DFT results

Q: What does r2SCAN+rVV10 give for tetragonal Al2TeSe2 (I4_1md, #109)?
A: The C11 is 65.3 GPa, the C12 is 12.1 GPa, the C13 is 13.6 GPa, the C33 is 47.9 GPa, the C44 is 21.9 GPa and the C66 is 13.5 GPa.

Q: What does r²SCAN give for Y3PdAu2In3 (P-62m)?
A: The λ_dip (reflectance) is 430 nm and the reflectance at the local minimum of the reflection spectrum is 42 %.

Q: What does r2SCAN+rVV10 give for GaAtBr (P1)?
A: The hole effective mass at 26° from [11−1] is 0.63 m0, the hole effective mass at 21° from [011] is 1.1 m0 and the hole effective mass at 18° from [1−10] is 2.8 m0.

Task: estimate the r²SCAN result for monoclinic Na2Mg3F8 (C2/m, #12).
Answer: effective mass of electrons 0.59 m0

Q: What does r²SCAN give for tetragonal Y2TaPt4Si3 (P-4m2, #115)?
A: The C11 is 242 GPa, the C12 is 101 GPa, the C13 is 155 GPa, the C33 is 245 GPa, the C44 is 60.8 GPa and the C66 is 24.3 GPa.

Q: What does r²SCAN give for Zr5In2Si2 (Cmce)?
A: The R at λ = 450 nm is 49 %, the R at λ = 550 nm is 50 %, the R at λ = 633 nm is 52 % and the R at λ = 650 nm is 52 %.

Task: estimate the r²SCAN result for orthorhombic Nb3Ru4Sn (Pmma, #51).
Answer: niobium 4d occupation number per atom 4.0, mean energy of the filled niobium 4d states measured from the Fermi level -3.31 eV, ruthenium 4d occupation number per atom 7.3, mean energy of the filled ruthenium 4d states measured from the Fermi level -3.15 eV, tin 5s occupation number per atom 1.2 and mean energy of the filled tin 5s states measured from the Fermi level -9.20 eV

Q: What does r2SCAN+U+rVV10 give for Rb2MoCl6 (R-3m)?
A: The hull distance is 0.0 meV per atom and the crystallographic density Dx is 3.27 g cm⁻³.

Task: estimate the r²SCAN result for monoclinic YMg3Pd (P2_1/m, #11).
Answer: rigidity modulus 21.1 GPa, Young modulus 56.1 GPa, Poisson's ratio 0.33, crystallographic density Dx 3.99 g cm⁻³, bulk modulus 54.1 GPa and universal anisotropy 2.1

Task: estimate the r²SCAN result for Au10ZnIn6 (C2/m).
Answer: enthalpy of formation -0.16 eV/atom

Q: What does r2SCAN+rVV10 give for Ca2SnBr6 (R-3m)?
A: The mh* (ab plane) is 2.0 m0.

Q: What does r²SCAN give for Sc8Co2In (Imm2)?
A: The unscreened plasma frequency is 1.30 eV, the RMS Fermi velocity is 1.62 ×10⁵ m/s, the ρλ is 48.9 ×10⁻¹⁶ Ω m², the minimum unscreened plasma frequency is 1.08 eV, the Drude plasma energy (maximum over directions) is 1.44 eV and the ρ × λ (best axis) is 37.4 ×10⁻¹⁶ Ω m².